the reaction HCOOH* + O* → HCOO* + OH* on Ru(10-11) was studied in r2SCAN+rVV10//rev-vdW-DF2 (remark: not checked against measurements), where its ΔE of reaction with adsorbates at infinite separation equals -0.47 eV.